According to rev-vdW-DF2 on r2SCAN+rVV10 geometries, the reaction Si-O + CH3OH → Si-OCH3 + H-O of one molecule with one Si-O bond in Si$_{27}$C$_{18}$O$_{45}$H$_{54}$ model of porous organosilicate glass (SiCOH) with two methyls for every three silicon atoms (single 1.61 Å bond picked for low TS energy, attacked Si 4-fold coordinated by O, leaving O 2-fold coordinated by Si, bond angle at that O 148°) (remark: not checked against measurements; the glass is a bond-switching model) has an initial-state energy (molecule next to the bond) referenced to the free gas and the bare glass of -0.25 eV.